DFT results

Task: estimate the OFR2 result for I substituting for S (site 1 of 2) in Sc8P3S4O (R-3m) (1 in 8).
Answer: electronic DOS in a window of about ±0.4 eV centered on the Fermi energy 0.440 states/eV per atom